{"compound": "calcium tungstate", "space_group": "P2/c", "method": "HSE", "calculated least direct gap [eV]": 5.13, "calculated band gap with spin-orbit coupling [eV]": 4.95}
{"compound": "ordered Sc1.5Al0.5N", "space_group": "P6_3/mmc", "method": "r²SCAN", "formation energy [eV per atom]": -1.57}
{"compound": "Fe4Pd", "space_group": "Fmmm", "system": "(010) surface plane", "method": "r²SCAN", "work function [eV]": 4.66}
{"compound": "BaCuO2(O2)", "space_group": "P-1", "method": "r2SCAN+U", "density [g/cm³]": 4.89, "energy above competing phases [meV/atom]": 54}
{"compound": "Hf6Rh7Al16", "space_group": "Fm-3m", "method": "r²SCAN", "bulk modulus [GPa]": 158}
{"compound": "W5Si3", "space_group": "I4/mcm", "method": "r2SCAN+rVV10", "shear modulus [GPa]": 140, "Young's modulus [GPa]": 362}
{"compound": "indium tantalate", "space_group": "C2/m", "method": "HSE", "calculated band gap [eV]": 5.18}
{"compound": "CsLi2P", "space_group": "Pmmn", "system": "(001) surface", "method": "r²SCAN", "ionization energy [eV]": 1.33}
{"compound": "Zn2TeSe", "space_group": "R3m", "system": "Li on Zn's site", "method": "a hydrogen-like model (on r2SCAN+rVV10's band mass)", "remark": "a hydrogen-like estimate", "defect's deepest level, from the nearer band edge [eV]": 0.06, "dopant acceptor level above the valence-band top [eV]": 0.06}
{"compound": "PaZr2", "space_group": "Cmcm", "system": "(110) surface", "method": "r2SCAN+rVV10", "work function [eV]": 3.48}
{"compound": "TbNiGe2", "space_group": "Immm", "method": "r²SCAN", "density [g/cm³]": 8.60, "energy above competing phases [meV/atom]": 19, "states at Fermi level [per eV per atom]": 0.37}
{"compound": "GdCo2Si2", "space_group": "I4/mmm", "system": "(103) surface plane", "method": "r²SCAN", "work function [eV]": 3.99}